Simulation summary

HfO2(-111) (monoclinic, hydroxylated, 2.3 terminal OH nm⁻² + 2.3 bridging OH nm⁻²), surface Hf atom (bonded to 6 O, and to I of the adsorbate; 1.9 Å below the adsorbate-free surface's top heavy atom) beside intact adsorbed HI, surface concentration Γ = 0.76 nm⁻² / PBEsol ΔSCF on r2SCAN+rVV10 geometries (remark: its lab check passed, but had no case like this; at best metastable, as a reacted form is lower; less sure for a transition metal in a compound) / core-level Hf 4f7/2 binding-energy shift (relative to the substrate's own line): 0.14 eV